DFT results

| Compound | Case | Theory | Remark | NQCC C_Q for ¹⁷O [MHz] | Asymmetry ηQ of the quadrupole coupling tensor |
|---|---|---|---|---|---|
| a-InGaZnO4 (low density, 4.75 g/cc) | O atom (neighbours Zn at 1.93 Å (which has 3 O), In at 2.09 Å (4 O), In at 2.09 Å (5 O); 2.86 Å from the defect) at an O vacancy holding one H (charge +1; as H on metal; the missing O was bonded to 2 In, 1 Ga and 1 Zn; nearest metals Zn at 2.1 Å, Ga at 2.2 Å, In at 2.6 Å, In at 2.7 Å and Ga at 3.3 Å) | LAK on r2SCAN geometries | such values missed their lab check; a learned potential made the glass | 5.55 | 0.35 |